DFT results

4H-CSi, chlorine–titanium complex (Cl<sub>C</sub>–Ti<sub>Si</sub>), 4H polytype, charge -1, spin 1, on the quasi-cubic site of C and the quasi-cubic site of Si, about Cs symmetry, nucleus: C with 4 Si at 1.87 to 1.89 Å, 4.04 Å from the atom with the most spin, mean of 2 alike / HSE / ¹³C hyperfine A-tensor eigenvalue closest to zero 7.05 MHz / intermediate-magnitude principal value of the ¹³C hyperfine tensor 7.31 MHz / largest-magnitude principal value of the ¹³C hyperfine tensor 8.54 MHz / core spin-polarisation contribution to the ¹³C Fermi contact term -0.16 MHz